DFT results

Compound  Symmetry  Case  Theory  Remark  Result
Ni2AuCd  P4/mmm  -0.5% uniaxial strain along [100]  BEEF-vdW  -  density of states within about 0.2 eV of the Fermi energy 1.009 states/eV per atom; mean Fermi velocity ⟨v<sub>F</sub>⟩ 2.735 10⁵ m/s; elastic strain energy 0.171 meV/atom; uniaxial stress (+ tensile, − compressive) -0.244 GPa
Ta<sub>2</sub>SiB  P6<sub>3</sub>/mmc  lattice parameters set to Ta<sub>2</sub>GaB values  HSE06  -  density of states within about 0.2 eV of the Fermi energy 0.266 states/eV per atom
dizirconium silicide  I4/mcm  lattice parameters set to Zr<sub>2</sub>Ge values  r²SCAN+SOC  -  density of states within about 0.2 eV of the Fermi energy 0.477 states/eV per atom
AlCoIrSc  F-43m  -  LDA  -  density of states within about 0.2 eV of the Fermi energy 0.161 states/eV per atom; mean Fermi velocity ⟨v<sub>F</sub>⟩ 3.594 10⁵ m/s
Al<sub>3</sub>Pt<sub>4</sub>La  R-3m  -  HSE06  -  density of states within about 0.2 eV of the Fermi energy 0.238 states/eV per atom; Hill shear modulus 62.94 GPa; Hill Young's modulus E<sub>H</sub> 164.2 GPa; elastic stiffness c11 249.9 GPa; elastic stiffness c12 118.1 GPa; elastic stiffness c13 90.72 GPa
Ta4Ga2CN  P-3m1  on the lattice of Ta4Al2CN  PBEsol  -  density of states within about 0.2 eV of the Fermi energy 0.322 states/eV per atom
PtTa  Pmma  uniaxial [001] strain of -2%  HSE06  -  density of states within about 0.2 eV of the Fermi energy 0.629 states/eV per atom; mean Fermi velocity ⟨v<sub>F</sub>⟩ 4.641 10⁵ m/s; elastic strain energy 8.434 meV/atom; uniaxial stress (+ tensile, − compressive) -8.346 GPa
TiAu2Cd  Fm-3m  -  r²SCAN+SOC  -  density of states within about 0.2 eV of the Fermi energy 0.555 states/eV per atom
BiAuF6  Fm-3m  -  HSE06  doubtful: a missing or small moment may come from starting with too little spin, or none  density of states within about 0.2 eV of the Fermi energy 0.389 states/eV per atom
Ag2GeTe3  Imm2  on the lattice of Ag2SiTe3  PBEsol  -  density of states within about 0.2 eV of the Fermi energy 0.198 states/eV per atom
AgPt<sub>8</sub>  I4/mmm  -  PBEsol  -  density of states within about 0.2 eV of the Fermi energy 1.492 states/eV per atom; Hill shear modulus 75.34 GPa; Hill Young's modulus E<sub>H</sub> 206.6 GPa; elastic stiffness c11 379.6 GPa; elastic stiffness c12 189.8 GPa; elastic stiffness c13 230.3 GPa
Li<sub>2</sub>ZrY  Fm-3m  lattice parameters set to YZrZn<sub>2</sub> values  WC  -  density of states within about 0.2 eV of the Fermi energy 1.319 states/eV per atom
ordered WSi<sub>0.5</sub>Ge<sub>0.5</sub>  Cmmm  lattice parameters set to Ti<sub>2</sub>SiGe values  HSE12  -  density of states within about 0.2 eV of the Fermi energy 0.541 states/eV per atom; mean Fermi velocity ⟨v<sub>F</sub>⟩ 7.486 10⁵ m/s
ZnNb<sub>4</sub>C<sub>2</sub>S  P-6m2  -  PBEsol  -  density of states within about 0.2 eV of the Fermi energy 0.485 states/eV per atom; Hill shear modulus 108.3 GPa; Hill Young's modulus E<sub>H</sub> 272.1 GPa; elastic stiffness c11 343.4 GPa; elastic stiffness c12 92.04 GPa; elastic stiffness c13 138.4 GPa
W<sub>5</sub>TaTi<sub>2</sub>  C2/m  -  AM05  -  density of states within about 0.2 eV of the Fermi energy 0.964 states/eV per atom
Pb<sub>2</sub>AuNi  P-3m1  -  LDA  -  density of states within about 0.2 eV of the Fermi energy 0.563 states/eV per atom; mean Fermi velocity ⟨v<sub>F</sub>⟩ 6.851 10⁵ m/s